Simulation summary

According to PBE+D3(BJ), CaHBr in P4/nmm (-1% biaxial strain in the (001) plane) has a perpendicular strain ε_⊥ along the (001) normal of 1.836 %.